HfTiV2N4 [No. 25], -0.8% [001] uniaxial strain by DFT-r2SCAN => a-axis lattice constant 3.034 angstrom, lattice constant b 4.280 angstrom, unit-cell parameter c 5.958 angstrom, density 8.247 g/cm^3, average nearest-neighbor distance 2.080 angstrom, minimum distance from Ti to its nearest neighbors 2.054 angstrom
Ba2FeF6 [No. 139], AFM, alternating (001) planes by DFT-r2SCAN => a-axis lattice constant 4.215 angstrom, unit-cell parameter c 15.43 angstrom, density 5.386 g/cm^3, average nearest-neighbor distance 2.271 angstrom
C30H20OS [No. 2] by rVV10 => a-axis lattice constant 8.561 angstrom, lattice constant b 11.34 angstrom, unit-cell parameter c 11.37 angstrom, density 1.364 g/cm^3, average nearest-neighbor distance 1.166 angstrom
Mo2SSe3 [P3m1] by r2SCAN+D3(BJ) => a-axis lattice constant 3.268 angstrom, unit-cell parameter c 12.83 angstrom, density 6.453 g/cm^3, average nearest-neighbor distance 2.486 angstrom, minimum distance from Mo to its nearest neighbors 2.416 angstrom, longest Mo bond length in the first coordination shell 2.527 angstrom
Mg6Te5Se [No. 12], -2.4% [010] uniaxial strain by DFT-HSE06 => a-axis lattice constant 7.206 angstrom, lattice constant b 12.12 angstrom, unit-cell parameter c 7.199 angstrom, density 4.832 g/cm^3, average nearest-neighbor distance 2.836 angstrom, minimum distance from Mg to its nearest neighbors 2.779 angstrom
Sn4GeSiC2 [Pm], +4.5% uniaxial strain along [100] by DFT-r2SCAN => a-axis lattice constant 6.732 angstrom, lattice constant b 3.898 angstrom, unit-cell parameter c 6.989 angstrom, density 5.429 g/cm^3, average nearest-neighbor distance 2.153 angstrom, minimum distance from Sn to its nearest neighbors 2.319 angstrom
Mn2CoMg [No. 216] by DFT-PBEsol (remark: doubtful) => a-axis lattice constant 5.827 angstrom, density 6.482 g/cm^3, average nearest-neighbor distance 2.523 angstrom
CdHgZn2S4 [No. 121], +2% [001] uniaxial strain by DFT-HSE06 => a-axis lattice constant 5.587 angstrom, unit-cell parameter c 11.68 angstrom, density 5.210 g/cm^3, average nearest-neighbor distance 2.415 angstrom, minimum distance from S to its nearest neighbors 2.371 angstrom, longest S bond length in the first coordination shell 2.555 angstrom
CoNi3Si4 [No. 26], -4.5% (001) biaxial strain by DFT-r2SCAN (remark: doubtful: two programs disagree under PBEsol) => a-axis lattice constant 6.197 angstrom, unit-cell parameter c 5.366 angstrom, longest Ni bond length in the first coordination shell 2.777 angstrom
BaNa2GeSSe3 [No. 8], +1% (001) biaxial strain by DFT-HSE06 => a-axis lattice constant 8.150 angstrom, lattice constant b 10.90 angstrom, unit-cell parameter c 6.424 angstrom, density 3.921 g/cm^3, average nearest-neighbor distance 2.538 angstrom, minimum distance from Se to its nearest neighbors 2.356 angstrom
VWCN [No. 156], -1.6% [1-100] uniaxial strain by DFT-r2SCAN => a-axis lattice constant 2.913 angstrom, unit-cell parameter c 10.38 angstrom, density 11.27 g/cm^3, average nearest-neighbor distance 2.079 angstrom, minimum distance from V to its nearest neighbors 2.004 angstrom, longest V bond length in the first coordination shell 2.168 angstrom
Ni5Ag3 [No. 69] by DFT-r2SCAN => a-axis lattice constant 5.329 angstrom, lattice constant b 7.327 angstrom, unit-cell parameter c 10.72 angstrom, density 9.790 g/cm^3, average nearest-neighbor distance 2.536 angstrom, minimum distance from Ni to its nearest neighbors 2.475 angstrom
LiRuO3 [No. 161] by DFT-r2SCAN => a-axis lattice constant 4.983 angstrom, unit-cell parameter c 13.22 angstrom, density 5.465 g/cm^3, average nearest-neighbor distance 1.916 angstrom
Ni3Zn3Ga2 [No. 47] by DFT-PBEsol => a-axis lattice constant 3.777 angstrom, lattice constant b 3.816 angstrom, unit-cell parameter c 6.807 angstrom, density 8.659 g/cm^3, average nearest-neighbor distance 2.509 angstrom
RbRuO3 [R-3m] by DFT-r2SCAN => a-axis lattice constant 5.401 angstrom, unit-cell parameter c 18.14 angstrom, density 5.099 g/cm^3, average nearest-neighbor distance 2.143 angstrom
In7P2As4Sb [No. 160], at p = 4 GPa by DFT-r2SCAN => a-axis lattice constant 4.235 angstrom, unit-cell parameter c 72.83 angstrom, density 5.669 g/cm^3, average nearest-neighbor distance 2.572 angstrom, minimum distance from Sb to its nearest neighbors 2.699 angstrom, longest Sb bond length in the first coordination shell 2.767 angstrom